First-principles data

amorphous In-Ga-Zn oxide (In:Ga:Zn = 3:1:1), In atom (with a share of the trapped electrons; neighbours O at 2.23, 2.29, 2.30 and 2.39 Å; nearest metal In at 3.07 Å; 1.78 Å from the defect) at an O vacancy with one H 2.2 Å away (charge -1; as H on metal; the missing O was bonded to 4 In; the metals nearest to the vacant site are In at 1.8 Å, In at 2.0 Å, In at 2.4 Å, In at 2.6 Å and In at 3.7 Å) by HSE06 ΔSCF on r2SCAN geometries (remark: not checked against measurements; a learned potential made the glass; it may ionize in a larger cell; metals trap two of the electrons, and in HSE06 such forms are almost never as stable as charge +1; without the cell's charged background, about 0.2 eV higher per unit of positive charge) → ΔBE(In 3d) relative to the In mean in the defect-free film -0.23 eV
amorphous In-Ga-Zn-O (In:Ga:Zn = 1:1:2), In atom (with a share of the trapped electrons; neighbours O at 2.09, 2.23, 2.23 and 2.42 Å; nearest metal Zn at 2.74 Å; 4.04 Å from the defect) at interstitial H (charge -1; as a hydroxyl; nearest metals Zn at 2.2 Å, In at 2.4 Å, Zn at 2.4 Å, Zn at 2.7 Å and Zn at 3.0 Å) by r2SCAN ΔSCF (remark: not checked against measurements; a learned potential made the glass; it may ionize in a larger cell; metals trap two of the electrons, and in HSE06 such forms are almost never as stable as charge +1; without the cell's charged background, about 0.2 eV higher per unit of positive charge) → ΔBE(In 3d) relative to the In mean in the defect-free film -0.66 eV
amorphous In-Ga oxide (In:Ga = 1:2), metal with a share of the trapped electrons at interstitial H (charge -1; with two electrons trapped on metals) by HSE06 ΔSCF on r2SCAN geometries (remark: not checked against measurements; a learned potential made the glass; without the cell's charged background, about 0.2 eV higher per unit of positive charge; some sites may ionize in a larger cell; some sites aren't minima in HSE06; most sites include a lasting rearrangement of the glass; most sites are probably less stable than at charge +1) → ΔEB(In 3d) relative to the In average in the defect-free film (mean of 40 sites where the atom is In) -0.46 eV, In 3d XPS binding-energy shift from the element's average in the defect-free film (lowest of 40 sites occupied by In) -1.07 eV, In 3d binding energy minus its mean over In atoms in the defect-free film, highest of 40 sites where the atom in question is In 0.29 eV, mean In 3d core-level binding-energy shift over the 6 sites bonded to 3 O (relative to the In mean in the defect-free film) -0.32 eV, mean In 3d core-level binding-energy shift over the 22 sites bonded to 4 O (relative to the In mean in the defect-free film) -0.47 eV, mean In 3d core-level binding-energy shift over the 10 sites bonded to 5 O (relative to the In mean in the defect-free film) -0.52 eV
amorphous In-Zn-O with In:Zn = 2:1, In atom (with a share of the trapped electrons; neighbours O at 2.15, 2.25, 2.31 and 2.31 Å; nearest metal In at 2.77 Å; 2.65 Å from the defect) at interstitial H (charge -1; as a hydroxyl; nearest metals In at 2.5 Å, Zn at 2.5 Å, In at 2.6 Å, In at 2.7 Å and In at 3.0 Å) by r2SCAN ΔSCF (remark: not checked against measurements; a learned potential made the glass; it may ionize in a larger cell; metals trap two of the electrons, and in HSE06 such forms are almost never as stable as charge +1; without the cell's charged background, about 0.2 eV higher per unit of positive charge) → ΔBE(In 3d) relative to the In mean in the defect-free film -0.08 eV
CuAu-I ordered In0.5Ga0.5As (space group P-4m2), point defect Be(Ga), In and Ga in alternate (001) planes (the real alloy is mostly random), charge -1, atom: In with 4 As at 2.61 to 2.64 Å, 4.1 Å from the defect by r2SCAN ΔSCF (remark: such values missed their lab check, which had only other elements; one k-point can split like atoms by about 0.3 eV) → In 3d core-level binding energy shift from the defect-free crystal -0.24 eV, In 3d initial-state CLS vs. defect-free bulk -0.24 eV, screening contribution to the In 3d binding-energy shift with respect to the pristine crystal 0.00 eV
amorphous In-Ga-Zn-O (In:Ga:Zn = 3:1:2), In atom (with a share of the trapped electrons; neighbours O at 2.15, 2.21, 2.24, 2.28 and 2.40 Å; nearest metal In at 2.78 Å; 2.86 Å from the defect) at interstitial H (charge -1; as a hydroxyl; nearest metals Ga at 2.3 Å, Zn at 2.5 Å, In at 2.6 Å, In at 2.8 Å and Zn at 2.8 Å) by HSE06 ΔSCF on r2SCAN geometries (remark: not checked against measurements; a learned potential made the glass; it may ionize in a larger cell; metals trap two of the electrons, and in HSE06 such forms are almost never as stable as charge +1; without the cell's charged background, about 0.2 eV higher per unit of positive charge) → ΔBE(In 3d) relative to the In mean in the defect-free film -0.65 eV
amorphous In-Ga-O with In:Ga = 2:1, In atom (with a share of the trapped electrons; neighbours O at 2.12, 2.21, 2.26, 2.31 and 2.48 Å; nearest metal Ga at 2.77 Å; 2.0 Å from the defect) at an O vacancy (charge 0; the missing O was bonded to 2 In and 1 Ga; nearest metals Ga at 1.6 Å, In at 2.0 Å, In at 2.6 Å, In at 3.1 Å and In at 3.4 Å) by HSE06 ΔSCF on r2SCAN geometries (remark: not checked against measurements; a learned potential made the glass) → ΔBE(In 3d) relative to the In mean in the defect-free film -0.23 eV
wurtzite GaN (space group P63mc), In on Ga's site next to Sc on Ga's site, charge 0, atom: In with 4 N at 2.10 to 2.11 Å, part of the defect by r2SCAN ΔSCF (remark: such values missed their lab check, which had only other elements) → In 3d core-level binding energy shift relative to substitutional In on the Ga site in charge state 0 0.01 eV, initial-state term of ΔEB(In 3d) (reference: In on the Ga site, defect charge 0) 0.02 eV, final-state screening term in ΔEB(In 3d) relative to In_Ga(q = 0) -0.01 eV
amorphous In-Zn-O with In:Zn = 5:1, In atom (neighbours O at 2.05, 2.13, 2.15, 2.20, 2.30 and 2.34 Å; nearest metal In at 3.06 Å), defect-free, quenched sample 5 by HSE06 ΔSCF on r2SCAN geometries (remark: not checked against measurements; a learned potential made the glass) → ΔBE(In 3d) relative to the In mean in the defect-free film 0.03 eV
amorphous In2O3, In atom (neighbours O at 2.11, 2.13, 2.15, 2.19, 2.20 and 2.20 Å; nearest metal In at 3.18 Å; 2.55 Å from the defect) at interstitial H (charge +1; as a hydroxyl; nearest metals In at 2.5 Å, In at 2.6 Å, In at 2.6 Å, In at 3.0 Å and In at 3.4 Å) by LAK ΔSCF on r2SCAN geometries (remark: not checked against measurements; a learned potential made the glass; without the cell's charged background, about 0.2 eV higher per unit of positive charge) → ΔBE(In 3d) relative to the In mean in the defect-free film 0.24 eV
bilayer model 2 of a-SiO2 on top of a-InGaZnO4, In atom (bonded to 5 O at 2.04 to 2.44 Å and 1 F at 2.30 Å; bonded to the added F; 1.3 Å into the amorphous InGaZnO4 from the interface) at an O vacancy with added F (charge +1; 0.5 Å into the amorphous SiO2 from the interface) in a stack by r2SCAN ΔSCF on HSE06 geometries (remark: atoms' shifts narrowly missed their lab check; one small model of the interface; includes a wider rearrangement of the stack) → XPS binding-energy shift of In 3d from the same atom's defect-free value 0.72 eV
amorphous InGaZnO4 of low density (4.75 g/cm³), metal with a share of the trapped electrons at an O vacancy (charge 0) by LAK ΔSCF on r2SCAN geometries (remark: not checked against measurements; a learned potential made the glass; some sites aren't minima in HSE06; some sites include a lasting rearrangement of the glass) → In 3d binding energy minus its mean over In atoms in the defect-free film, highest of 34 sites where the atom in question is In 0.38 eV, 1-sigma scatter of the In 3d core-electron binding energy shift (ΔCEBE) across 34 sites where the atom concerned is indium 0.35 eV, mean In 3d core-level binding-energy shift over the 16 sites bonded to 3 O (relative to the In mean in the defect-free film) -0.14 eV, mean In 3d core-level binding-energy shift over the 16 sites bonded to 4 O (relative to the In mean in the defect-free film) -0.30 eV
amorphous In-Ga-Zn-O (In:Ga:Zn = 5:1:3), In atom (neighbours O at 2.03, 2.09, 2.12 and 2.39 Å; H at 1.80 Å; nearest metal Zn at 3.25 Å; 1.8 Å from the defect) at an O vacancy holding two H (charge 0; as two H on metals; the missing O was bonded to 2 In, 1 Ga and 1 Zn; nearest metals Zn at 2.1 Å, Ga at 2.1 Å, In at 2.2 Å, In at 2.3 Å and In at 3.4 Å) by LAK ΔSCF on r2SCAN geometries (remark: not checked against measurements; a learned potential made the glass) → ΔBE(In 3d) relative to the In mean in the defect-free film -0.43 eV
indium(III) phosphide, nearest-neighbor V(P)–C(P) pair, charge 0, atom: In with 1 C at 2.18 Å and 2 P at 2.55 to 2.56 Å, 2.2 Å from the defect by r2SCAN ΔSCF (remark: such values missed their lab check, which had only other elements; one k-point can split like atoms by about 0.3 eV) → In 3d core-level binding energy shift from the defect-free crystal 0.25 eV, In 3d initial-state CLS vs. defect-free bulk 0.26 eV, screening contribution to the In 3d binding-energy shift with respect to the pristine crystal -0.01 eV
amorphous In-Ga-Zn oxide (In:Ga:Zn = 2:2:1), metal with a share of the trapped electrons at interstitial H (charge -1; with two electrons trapped on metals) by LAK ΔSCF on r2SCAN geometries (remark: not checked against measurements; a learned potential made the glass; without the cell's charged background, about 0.2 eV higher per unit of positive charge; some sites may ionize in a larger cell; some sites aren't minima in HSE06; some sites include a lasting rearrangement of the glass; most sites are probably less stable than at charge +1) → mean In 3d core-level binding-energy shift over the 19 sites bonded to 4 O (relative to the In mean in the defect-free film) -0.42 eV
amorphous In-Ga-Zn oxide (In:Ga:Zn = 4:2:3), metal with a share of the trapped electrons at an O vacancy (charge 0) by HSE06 ΔSCF on r2SCAN geometries (remark: not checked against measurements; a learned potential made the glass; some sites may ionize in a larger cell; some sites include a lasting rearrangement of the glass) → ΔEB(In 3d) relative to the In average in the defect-free film (mean of 24 sites where the atom is In) -0.38 eV, In 3d XPS binding-energy shift from the element's average in the defect-free film (lowest of 24 sites occupied by In) -1.06 eV, In 3d binding energy minus its mean over In atoms in the defect-free film, highest of 24 sites where the atom in question is In 0.08 eV, 1-sigma scatter of the In 3d core-electron binding energy shift (ΔCEBE) across 24 sites where the atom concerned is indium 0.27 eV, mean In 3d core-level binding-energy shift over the 4 sites bonded to 3 O (relative to the In mean in the defect-free film) -0.24 eV, mean In 3d core-level binding-energy shift over the 13 sites bonded to 4 O (relative to the In mean in the defect-free film) -0.38 eV
amorphous In-Ga-Zn-O (In:Ga:Zn = 2:1:2), In atom (with a share of the trapped electrons; neighbours O at 2.07, 2.22, 2.27 and 2.46 Å; nearest metal In at 2.87 Å; 2.97 Å from the defect) at interstitial H (charge -1; as a hydroxyl; nearest metals Zn at 2.5 Å, In at 2.8 Å, In at 3.0 Å, In at 3.1 Å and Zn at 3.2 Å) by r2SCAN ΔSCF (remark: not checked against measurements; a learned potential made the glass; metals trap two of the electrons, and in HSE06 such forms are almost never as stable as charge +1; without the cell's charged background, about 0.2 eV higher per unit of positive charge) → ΔBE(In 3d) relative to the In mean in the defect-free film -0.37 eV
amorphous In-Ga-Zn-O (In:Ga:Zn = 1:2:1), In atom (with a share of the trapped electrons; neighbours O at 2.08, 2.19, 2.31 and 2.38 Å; nearest metal Ga at 2.71 Å; 3.11 Å from the defect) at an O vacancy holding one H (charge -1; as H on metal; the missing O was bonded to 1 In and 2 Ga; nearest metals Ga at 1.9 Å, In at 2.0 Å, Ga at 2.5 Å, Zn at 2.7 Å and In at 3.1 Å) by r2SCAN ΔSCF (remark: not checked against measurements; a learned potential made the glass; metals trap two of the electrons, and in HSE06 such forms are almost never as stable as charge +1; includes a lasting rearrangement of the glass; without the cell's charged background, about 0.2 eV higher per unit of positive charge) → ΔBE(In 3d) relative to the In mean in the defect-free film -0.30 eV
amorphous In-Ga-Zn oxide (In:Ga:Zn = 2:3:1), In atom (neighbours O at 2.07, 2.12, 2.20 and 2.23 Å; H at 1.78 Å; nearest metal Ga at 3.02 Å; 1.78 Å from the defect) at an O vacancy with one H 2.6 Å away (charge -1; as H on metal; the missing O was bonded to 3 In; the metals nearest to the vacant site are In at 1.5 Å, In at 2.0 Å, In at 2.3 Å, Ga at 3.1 Å and Zn at 3.2 Å) by r2SCAN ΔSCF (remark: not checked against measurements; a learned potential made the glass; metals trap two of the electrons, and in HSE06 such forms are almost never as stable as charge +1; without the cell's charged background, about 0.2 eV higher per unit of positive charge) → ΔBE(In 3d) relative to the In mean in the defect-free film -0.46 eV
amorphous In-Ga-Zn-O (In:Ga:Zn = 10:1:1), In atom (neighbours O at 2.10, 2.17, 2.18, 2.20, 2.33 and 2.49 Å; nearest metal Zn at 3.01 Å; 2.93 Å from the defect) at interstitial H (charge +1; as a hydroxyl; nearest metals Zn at 2.5 Å, In at 2.8 Å, In at 2.9 Å, In at 3.0 Å and In at 3.0 Å) by r2SCAN ΔSCF (remark: not checked against measurements; a learned potential made the glass; the structure isn't a minimum in HSE06; includes a lasting rearrangement of the glass; without the cell's charged background, about 0.2 eV higher per unit of positive charge) → ΔBE(In 3d) relative to the In mean in the defect-free film 0.47 eV
amorphous In-Zn-O with In:Zn = 1:2, In atom (with a share of the trapped electrons; neighbours O at 2.16, 2.21, 2.24 and 2.25 Å; nearest metal Zn at 2.88 Å; 3.12 Å from the defect) at interstitial H (charge -1; as a hydroxyl; nearest metals Zn at 2.4 Å, Zn at 2.4 Å, In at 2.6 Å, In at 2.7 Å and Zn at 2.7 Å) by r2SCAN ΔSCF (remark: not checked against measurements; a learned potential made the glass; it may ionize in a larger cell; metals trap two of the electrons, and in HSE06 such forms are almost never as stable as charge +1; includes a lasting rearrangement of the glass; without the cell's charged background, about 0.2 eV higher per unit of positive charge) → ΔBE(In 3d) relative to the In mean in the defect-free film -0.79 eV
amorphous In-Ga-Zn-O (In:Ga:Zn = 4:1:1), In atom (neighbours O at 2.11, 2.13, 2.15, 2.15 and 2.19 Å; H at 1.95 Å; nearest metal In at 2.98 Å; 1.95 Å from the defect) at an O vacancy holding two H (charge +2; as one H on metal and a hydroxyl; the missing O was bonded to 4 In; nearest metals In at 2.1 Å, In at 2.3 Å, In at 2.5 Å, In at 2.6 Å and Ga at 3.3 Å) by HSE06 ΔSCF on r2SCAN geometries (remark: not checked against measurements; a learned potential made the glass; without the cell's charged background, about 0.2 eV higher per unit of positive charge) → ΔBE(In 3d) relative to the In mean in the defect-free film 0.19 eV
bilayer of a-HfO2 on top of a-In3GaZn2O8, In atom (bonded to 5 O at 2.05 to 2.25 Å; 2.4 Å from the defect's centre; 4.4 Å into the amorphous In3GaZn2O8 from the interface) at interstitial H (charge +1; 6.2 Å into the amorphous In3GaZn2O8 from the interface) in a stack by PBEsol ΔSCF on HSE06 geometries (remark: atoms' shifts narrowly missed their lab check; one small model of the interface) → XPS binding-energy shift of In 3d from the same atom's defect-free value 0.32 eV, initial-state term of ΔEB(In 3d) relative to the same atom in the defect-free model 0.36 eV, In 3d chemical shift due to final-state effects, relative to the same atom in the defect-free system -0.04 eV
bilayer of a-HfO2 on top of a-InGa3Zn2O8, In atom (bonded to 6 O at 2.03 to 2.39 Å; 0.9 Å from the defect's centre; 2.3 Å into the amorphous InGa3Zn2O8 from the interface) at a Ga vacancy with added H (charge +1; spin moment 1 μB; 1.4 Å into the amorphous InGa3Zn2O8 from the interface) in a stack by HSE06 ΔSCF (remark: atoms' shifts narrowly missed their lab check; one small model of the interface; the mean of any spin-split line; includes a wider rearrangement of the stack; atoms move off their sites; the passivant doesn't stay bonded at the defect) → XPS binding-energy shift of In 3d from the same atom's defect-free value 0.12 eV
amorphous In-Zn-O with In:Zn = 1:5, In atom (with a share of the trapped electrons; neighbours O at 2.13, 2.14 and 2.15 Å; nearest metal Zn at 2.50 Å; 3.14 Å from the defect) at interstitial H (charge -1; as a hydroxyl; nearest metals Zn at 2.5 Å, Zn at 2.6 Å, Zn at 2.6 Å, Zn at 2.7 Å and In at 2.7 Å) by r2SCAN ΔSCF (remark: not checked against measurements; a learned potential made the glass; it may ionize in a larger cell; metals trap two of the electrons, and in HSE06 such forms are almost never as stable as charge +1; includes a lasting rearrangement of the glass; without the cell's charged background, about 0.2 eV higher per unit of positive charge) → ΔBE(In 3d) relative to the In mean in the defect-free film -0.43 eV
amorphous In-Ga-Zn oxide (In:Ga:Zn = 1:3:2), In atom (with a share of the trapped electrons; neighbours O at 2.09, 2.11 and 2.25 Å; nearest metal Zn at 2.56 Å; 2.18 Å from the defect) at an O vacancy holding one H (charge -1; as H on metal; the missing O was bonded to 2 In, 1 Ga and 1 Zn; nearest metals Ga at 2.1 Å, In at 2.2 Å, Zn at 2.2 Å, In at 2.4 Å and Zn at 3.2 Å) by r2SCAN ΔSCF (remark: not checked against measurements; a learned potential made the glass; it may ionize in a larger cell; metals trap two of the electrons, and in HSE06 such forms are almost never as stable as charge +1; without the cell's charged background, about 0.2 eV higher per unit of positive charge) → ΔBE(In 3d) relative to the In mean in the defect-free film -0.89 eV
amorphous In-Ga-O with In:Ga = 1:1, In atom (neighbours O at 2.02, 2.08, 2.23 and 2.24 Å; H at 1.79 Å; nearest metal Ga at 2.89 Å; 1.79 Å from the defect) at an O vacancy holding two H (charge +2; as one H on metal and a hydroxyl; the missing O was bonded to 3 In and 1 Ga; nearest metals In at 2.0 Å, In at 2.2 Å, Ga at 2.4 Å, In at 2.8 Å and In at 3.8 Å) by r2SCAN ΔSCF (remark: not checked against measurements; a learned potential made the glass; without the cell's charged background, about 0.2 eV higher per unit of positive charge) → ΔBE(In 3d) relative to the In mean in the defect-free film 0.26 eV
amorphous In-Zn oxide (In:Zn = 1:3), In atom (neighbours O at 2.08, 2.10, 2.17 and 2.27 Å; H at 1.81 Å; nearest metal Zn at 3.22 Å; 1.81 Å from the defect) at an O vacancy holding two H (charge +2; as one H on metal and a hydroxyl; the missing O was bonded to 1 In and 3 Zn; nearest metals In at 1.9 Å, Zn at 2.2 Å, Zn at 2.2 Å, Zn at 2.3 Å and In at 3.3 Å) by r2SCAN ΔSCF (remark: not checked against measurements; a learned potential made the glass; without the cell's charged background, about 0.2 eV higher per unit of positive charge) → ΔBE(In 3d) relative to the In mean in the defect-free film 0.33 eV
amorphous In-Ga-Zn-O (In:Ga:Zn = 2:1:3), In atom (neighbours O at 2.07, 2.14, 2.19 and 2.24 Å; H at 1.89 Å; nearest metal Zn at 2.99 Å; 1.89 Å from the defect) at an O vacancy holding two H (charge +2; as one H on metal and a hydroxyl; the missing O was bonded to 4 In; nearest metals In at 2.2 Å, In at 2.2 Å, In at 2.5 Å, Zn at 3.0 Å and In at 3.1 Å) by HSE06 ΔSCF on r2SCAN geometries (remark: not checked against measurements; a learned potential made the glass; includes a lasting rearrangement of the glass; without the cell's charged background, about 0.2 eV higher per unit of positive charge) → ΔBE(In 3d) relative to the In mean in the defect-free film 0.14 eV
bilayer of a-Al2O3 on top of a-InGaZnO4, In atom (bonded to 5 O at 2.15 to 2.32 Å and 1 N at 2.27 Å; bonded to the added N; 1.1 Å into the amorphous InGaZnO4 from the interface) at an O vacancy with added N (charge +1; 0.1 Å into the amorphous InGaZnO4 from the interface) in a stack by r2SCAN ΔSCF on HSE06 geometries (remark: atoms' shifts narrowly missed their lab check; one small model of the interface; includes a wider rearrangement of the stack) → XPS binding-energy shift of In 3d from the same atom's defect-free value 0.14 eV